DFT results

compound	case	theory	remark	effective long-range hopping barrier with the deepest site as energy zero, charge +1 [eV]
H_i in a-In-Al-Zn-O (In:Al:Zn = 3:1:2)	154-atom supercell, sample 2	HSE06 (relaxed in HSE06)	a learned potential made the glass; the activation energy is too high, to judge by measurements on In-Ga-Zn oxides	1.49
interstitial H in amorphous In-Sn-Zn oxide (In:Sn:Zn = 1:1:1)	150-atom sample no. 2	r2SCAN meta-GGA	a learned potential made the glass; the activation energy is too high, to judge by measurements on In-Ga-Zn oxides	1.43